Calculated properties

bilayer of a-ZrO<sub>2</sub> on top of a-Al<sub>2</sub>O<sub>3</sub>, Zr atom (bonded to 6 O at 2.10 to 2.22 Å; 2.2 Å from the defect's centre; 2.6 Å into the amorphous ZrO2 from the interface) at an O vacancy (charge 0; 1.9 Å into the amorphous ZrO2 from the interface) in a stack by HSE06 ΔSCF (remark: atoms' shifts narrowly missed their lab check; one small model of the interface) -> E<sub>B</sub> − ⟨E<sub>B</sub>⟩ for Zr 3d (average taken inside the amorphous ZrO<sub>2</sub> without the defect) -0.99 eV